DFT results

Q: What does r2SCAN+rVV10 give for CsNaTiBr6 (space group #149)?
A: The n-type DOS effective mass is 13 m₀, the conduction band effective density of states Nc at 300 K is 1.2e+21 per cm³, the energy separation between the two lowest conduction bands is 0.00 eV, the effective mass (holes) is 17 m₀, the hole DOS effective mass is 18 m₀ and the valence band effective density of states Nv at 300 K is 2e+21 per cm³.

Q: What does r2SCAN+rVV10 give for C20H24BrNO3 (space group P1)?
A: The calculated minimum direct band gap is 2.96 eV.

Q: What does HSE06 give for SrHgCd2F8 (space group #47)?
A: The calculated minimum direct band gap is 4.56 eV, the calculated Eg^SOC is 4.34 eV and the calculated direct gap Eg,dir with spin-orbit coupling included is 4.34 eV.

Task: estimate the r2SCAN+rVV10 shifted to the HSE06 gap result for NaRuCl5 (space group #15).
Answer: calculated absorption onset relative to the band gap 0.04 eV, lowest photon energy with direct absorption coefficient α_dir ≥ 10 μm⁻¹ 1.69 eV, direct contribution to the absorption coefficient at 589 nm 3.7 per μm and ideal solar cell efficiency η (thickness L = 0.5 μm, direct absorption) 29.0 %

Task: estimate the r²SCAN result for ThPtSi (space group I41md).
Answer: CIELAB lightness L* 71, colour parameter a* -1, CIELAB b* 1 and CIELAB chroma C* 2

Task: estimate the r²SCAN result for Ruddlesden–Popper SrTb2Fe2O7.
Answer: ⟨μ_spin(Fe)⟩ including induced moments 4.67 μB

Task: estimate the r2SCAN+U+rVV10 result for MnAlBr6 (space group #12).
Answer: calculated minimum direct band gap 0.35 eV

Q: What does r2SCAN+rVV10 give for EuSn3I8 (space group #166)?
A: The me* in the ab plane is 0.28 m₀ and the electron m* (∥ c) is 12 m₀.

Q: What does r²SCAN give for Cr2Rh3Pt4 (space group C2/m)?
A: The average Bader volume of Cr is 9.5 Å^3, the average Bader volume of Rh is 14.4 Å^3 and the average Bader volume of Pt is 16.7 Å^3.

Q: What does r²SCAN give for Ni2RuIr (space group #119)?
A: The real part of the relative permittivity at 633 nm is -26 and the imaginary part of the dielectric constant at a wavelength of 633 nm is 53.

Q: What does r²SCAN give for Ti3FeAl3Si2 (space group P-62m)?
A: The G is 81.2 GPa, the Young's modulus is 202 GPa, the Poisson's ratio σ is 0.25, the D_calc is 4.22 g/cm3, the bulk modulus −V(∂P/∂V) is 132 GPa and the universal anisotropy index A^U is 0.30.

Task: estimate the r²SCAN result for B2 LuAu (space group Pm-3m).
Answer: free-carrier plasma energy without interband screening 6.23 eV, lowest plasmon excitation energy 11.63 eV, negative of the ratio of the real to the imaginary part of the permittivity at 633 nm 1.3, solar energy absorption of an opaque layer 33 %, daylight transmittance of a 10 nm film 59 % and average interband ε₂ between 800 and 2500 nm 28